GAM gives Mg-site As in MgC₂ (P4₂/mnm, #136) (sublattice concentration 1/16) a total magnetic moment per cell of 0.999 μ_B and a largest on-site spin moment of 0.353 μ_B.

r²SCAN gives a (110) slab of Pd₈Si₂S (C2/m, #12) (3.8 Å thick film) a surface energy σ of 1.40 J/m2.

r2SCAN+SOC predicts that a (010) slab of Y₄SnTe₄ (C2/m, #12) (8.6 Å thick film) has an EA of 3.77 eV.

PET-OMat-S (machine-learned potential) predicts that CoPd2NiGe8 (C2) has a bulk modulus K of 106 GPa.

HSE06 predicts that a (010) slab of TiCo (Pnma, #62) (10.2 Å thick film) (remark: doubtful: it includes the strain energy of another functional's geometry) has a surface energy σ of 2.44 J/m2.

HSE06 predicts that a (101) slab of CoCuSn₄ (P4/mmm, #123) (7.2 Å thick film) (remark: doubtful: the cells may be in different spin or electronic states, so their differences needn't come from the stated change) has a work function of 4.48 eV.

PBEsol+DMFT predicts that TiCu₃ (Pm3̄m, #221) has a largest screened d-shell local moment in the paramagnetic phase of 0.803 μ_B, a highest instantaneous on-site magnetic moment of the d electrons of 1.797 μ_B and a mass enhancement m*/m of 1.455.

r²SCAN predicts that Sc15Mo3N16F2 (C2) (middle pair) has a DOS within ~0.4 eV of EF of 0.279 states/eV per atom and a pair interaction energy (negative = attractive) of 0.915 eV.

PBEsol predicts that Li substituting for Pd (4-fold site) in Pd2Si (P31m) (1 in 18) has a DOS within ~0.4 eV of EF of 0.193 states/eV per atom.

BEEF-vdW predicts that Sc₇TaAg₄Zn₄ (I4/mmm, #139) (dopants on nearby sites) has a DOS within ~0.4 eV of EF of 0.952 states/eV per atom.

optPBE-vdW predicts that a neutral Zr vacancy (site 2 of 3) in Zr3TaWC5 (Cm) (30-atom cell) has a DOS within ~0.4 eV of EF of 0.343 states/eV per atom.

PET-OMAD-S (machine-learned potential) gives LaPt₂Ga (P6₃/mmc, #194) a G_Hill of 26.02 GPa, a Young's modulus E in the Hill approximation of 71.96 GPa, a C11 of 161.2 GPa, a C12 of 101.8 GPa, a C13 of 72.93 GPa and a C33 of 124.5 GPa.